Simulation summary

With transition-state theory on rev-vdW-DF2//r²SCAN+rVV10, we obtain for the reaction C7H5O2* + H* → PhCOOH at a full inhibitor layer of benzoic acid (bound by PhCOOH + OH* → C7H5O2* + H2O; 5.0 per nm²) on amorphous HfO2 surface bearing 6.7 OH groups per nm² (surface cell area 1.19 nm²) (remark: r2SCAN+rVV10 missed its lab check on layers' densities and losses; one patch of a glass that a learned potential made; the loss may only thin the layer) a log10 of the net rate per site in s⁻¹, ignoring competing reactions (150 °C) of 3.3, a log10 of the net rate per site in s⁻¹, ignoring competing reactions (250 °C) of 6.3, a log10 of the net rate per site in s⁻¹, ignoring competing reactions (350 °C) of 7.8 and a log10 of the net rate per site in s⁻¹, ignoring competing reactions (450 °C) of 8.7.

With r²SCAN+rVV10, we obtain for the reaction CH3S* + H2 → MeSH + H* at a full inhibitor layer of methanethiol (bound by MeSH → CH3S* + ½ H2; 6.2 per nm²) on TiN(100) (clean surface) (surface cell area 1.78 nm²) a H-S distance at the transition state (a bond that the reaction forms) of 1.58 Å, a H-H distance at the transition state (a bond that the reaction breaks) of 1.15 Å, a S-Ti distance at the transition state (a bond that the reaction breaks, shorter of two) of 2.59 Å, a S-Ti distance at the transition state (a bond that the reaction breaks, longer of two) of 3.54 Å, a lower bound on the transition state's imaginary frequency of 985 cm-1 and a zero-point correction to the transition-state energy (relative to the separated reactants) of 0.04 eV.